free-standing HfO2 slab (parent phase: tetragonal P42/nmc, orientation: (001), cation layers: 6), indexing cell: 3.6 × 3.6 × 5.2 Å, adsorbate: O (as peroxide), coverage per face: 1 O per 25 Å² cell by PBEsol on r²SCAN+rVV10 geometries (remark: not checked against measurements; the bare film is only metastable; it may have no barrier to the lower form; only metastable) → adsorption energy per O atom as peroxide, relative to the bare film and O2 (negative if favorable) -0.064 eV
vacuum-separated ZrO2 (001) slab containing 6 cation planes and constructed from the non-centrosymmetric orthorhombic structure (space group Pca2_1), polar axis along c, NH substituted for O, 1 per face per 27 Å² cell, face polarity as cut by r²SCAN+rVV10 (remark: not checked against measurements; the film left that phase as it relaxed, and what it became depends on the search; rough, as the bare film leaves this phase) → reaction energy relative to the bare film per O replaced by NH, with NH3 consumed and H2O released (negative if favorable) 1.139 eV
vacuum-separated Hf0.5Zr0.5O2 (101) slab containing 8 cation planes and constructed from the non-centrosymmetric orthorhombic structure (space group Pca2_1), P ∥ c, alternating Hf/Zr planes, 3 HCl(ads)/37 Å² on each face by PBEsol on r²SCAN+rVV10 geometries (remark: not checked against measurements; includes the effect of the field from its faces' net charge; the bare film is only metastable; it may have no barrier to the lower form; only metastable) → ΔE_ads per HCl vs. the bare slab (exothermic if negative) -1.389 eV